polar orthorhombic zirconia, point defect Hf_Zr; HSE06 (remark: this charge state isn't settled); nearest-neighbor Hf-O distance (charge state +2): 2.00 Å; magnitude of the Hf displacement from its lattice site for defect charge +2: 0.30 Å